Calculated properties

Task: estimate the r2SCAN+DMFT at 600 K with a fixed double counting result for Fe5Al6 in I4/mmm (double counting: fixed, bands: r2scan, kelvin: 600) (remark: with mostly assumed scattering).
Answer: DMFT-calculated κ_el at 600 K 22.06 W m⁻¹ K⁻¹

Task: estimate the r2SCAN+DMFT at 600 K with a fixed double counting result for Mn5Sn7 in I4mm.
Answer: DMFT-calculated κ_el at 600 K 8.14 W m⁻¹ K⁻¹